Task: estimate the r2SCAN+rVV10 result for HF/porous graphene (one molecule, free-standing sheet, one C6 ring removed, 6 rim atoms with one H each) (remark: r2SCAN+rVV10 missed its lab check on the few such cases measured).
Answer: ΔE (free gas → permeation TS) 0.65 eV, energy of physisorption (negative if energetically favourable) -0.261 eV and diffusion barrier through the sheet, starting from the physisorption site 0.91 eV

Q: What does rev-vdW-DF2 on r2SCAN+rVV10 geometries give for one H2O molecule on free-standing monolayer h-BN with a ten-atom hole (two fused rings) whose 8 rim atoms each carry one H (the relaxed defect's two sides differ, and one is called the upper) (remark: r2SCAN+rVV10 missed its lab check on the few such cases measured; the molecule can also react with the sheet; partly strain, at r2SCAN+rVV10's lattice constant; only a gas that has settled in a well meets a barrier)?
A: The ΔE (free gas → permeation TS) is -0.239 eV.